Calculated properties

Within HSE03, V8Cr(100) surface (space group I4/mmm, No. 139) (film thickness 17.7 Å) is found to have a work function of 3.73 eV. Within HSE, neutral interstitial platinum (Pt_i) in CaPt2GeSi (space group P4/nmm, No. 129) (30-site supercell, all Δμ = 0 relative to the elemental phases) (remark: doubtful: it includes the strain energy of another functional's geometry) is found to have a formation energy of 0.57 eV.